{"formula": "cubic V₂WCr", "sg": "F4̄3m, no. 216", "xc": "r2SCAN", "DOS at EF [per eV per atom]": 0.97}
{"formula": "orthorhombic La₂Ge₃Si", "sg": "Pmm2, no. 25", "xc": "r2SCAN", "DOS at EF [per eV per atom]": 0.54}
{"formula": "Cr3S4-type FeTi₂S₄", "sg": "C2/m, no. 12", "xc": "r2SCAN", "DOS at EF [per eV per atom]": 0.39}
{"formula": "CuHfSnS3", "sg": "Pmma", "xc": "r²SCAN+rVV10", "DOS at EF [per eV per atom]": 0.21}
{"formula": "trigonal Zr₂Ni₄GaAl", "sg": "P3̄m1, no. 164", "xc": "r2SCAN", "DOS at EF [per eV per atom]": 0.68}
{"formula": "Hf2MnFe", "sg": "P4/mmm", "xc": "r2SCAN", "DOS at EF [per eV per atom]": 1.11}
{"formula": "V4Mo3Ru", "sg": "P4/mmm", "xc": "r2SCAN", "DOS at EF [per eV per atom]": 0.51}
{"formula": "orthorhombic La₄Ni₃Au", "sg": "Pmm2, no. 25", "xc": "r2SCAN", "DOS at EF [per eV per atom]": 0.80}
{"formula": "monoclinic Y₂CuAl₃", "sg": "Cm, no. 8", "xc": "r2SCAN", "DOS at EF [per eV per atom]": 0.48}
{"formula": "orthorhombic La₃Y₃Si₄", "sg": "Amm2, no. 38", "xc": "r2SCAN", "DOS at EF [per eV per atom]": 0.70}
{"formula": "tetragonal La₈Pd₅Au", "sg": "I4̄, no. 82", "xc": "r2SCAN", "DOS at EF [per eV per atom]": 1.03}
{"formula": "Mg3Au4Al4", "sg": "Immm", "xc": "r2SCAN", "DOS at EF [per eV per atom]": 0.30}
{"formula": "Y2Ni4SnGe3", "sg": "P-4m2", "xc": "r2SCAN", "DOS at EF [per eV per atom]": 0.55}
{"formula": "hexagonal Y₃Mg₃PdSi₂", "sg": "P6̄2m, no. 189", "xc": "r2SCAN", "DOS at EF [per eV per atom]": 0.32}
{"formula": "FeIr3", "sg": "P4/mmm", "xc": "r2SCAN", "DOS at EF [per eV per atom]": 0.73}
{"formula": "monoclinic Fe₂SbS₃", "sg": "Pm, no. 6", "xc": "r2SCAN", "DOS at EF [per eV per atom]": 0.22}
{"formula": "orthorhombic MgGa₂", "sg": "Pbam, no. 55", "xc": "r2SCAN", "DOS at EF [per eV per atom]": 0.26}
{"formula": "monoclinic Sr₃Pd₂Bi₄", "sg": "C2/m, no. 12", "xc": "r²SCAN+rVV10", "DOS at EF [per eV per atom]": 0.21}
{"formula": "monoclinic Ba₃Au₃Zn₈", "sg": "C2/m, no. 12", "xc": "r2SCAN", "DOS at EF [per eV per atom]": 0.36}
{"formula": "hexagonal Ti₅Sb₃P", "sg": "P6₃/mcm, no. 193", "xc": "r2SCAN", "DOS at EF [per eV per atom]": 0.70}
{"formula": "La6YAl", "sg": "P4/mmm", "xc": "r2SCAN", "DOS at EF [per eV per atom]": 1.23}
{"formula": "tetragonal TiCo₂Pd", "sg": "P4/mmm, no. 123", "xc": "r2SCAN", "DOS at EF [per eV per atom]": 0.48}
{"formula": "LaRu4P3", "sg": "P4/mmm", "xc": "r2SCAN", "DOS at EF [per eV per atom]": 0.59}
{"formula": "orthorhombic Sr₂AuAl₃", "sg": "Fmmm, no. 69", "xc": "r2SCAN", "DOS at EF [per eV per atom]": 0.55}